Computed values

Within r2SCAN on r2SCAN+rVV10 geometries, a surface N atom (bonded to 2 H and Si, and to Nb of the adsorbate; donating an H bond to N; 0.1 Å above the adsorbate-free surface's top heavy atom) beside intact adsorbed NbCl5 on β-Si3N4(0001) surface with 6.0 NH2 and 6.0 NH groups per nm² (surface coverage 0.67 nm⁻²) is found to have a Bader charge of N (ground state) of -1.62 e and a Bader charge of N (with the core hole, counting its charge) of -1.47 e.
An N atom (in a molecule with no bond to the surface; bonded to 2 C; accepting an H bond from O) of intact adsorbed pyridine on (101) surface of α-cristobalite SiO2 with a single-silanol density of 4.9 nm⁻² (surface coverage 0.61 nm⁻²) was studied in r2SCAN on r2SCAN+rVV10 geometries, where its Bader charge of N (ground state) equals -1.34 e, its Bader charge of N (with the core hole, counting its charge) equals -1.19 e and its adsorbate's gain of Bader electrons with the core hole (which overstates the charge transfer) equals 0.11.
A surface N atom (bonded to 3 Ga, and to Si of the adsorbate; 0.1 Å above the adsorbate-free surface's top heavy atom) beside reacted SiH2Cl2 (split into ClH2Si (on Ga and N) and Cl (on Ga)) on bare (10-10) face of GaN (surface coverage 1.01 nm⁻²) was studied in r2SCAN on r2SCAN+rVV10 geometries (remark: other products may be lower), where its Bader charge of N (ground state) equals -1.88 e and its Bader charge of N (with the core hole, counting its charge) equals -1.51 e.
Within r²SCAN, Ag on Al's site in wurtzite AlN (P63mc) (charge -2, atom: N with 3 Al at 1.80 to 1.81 Å and 1 Ag at 2.24 Å, 2.2 Å from the defect) is found to have a Bader charge of N (ground state) of -2.23 e and a change in the Bader charge of N (from the perfect crystal) of 0.17 e.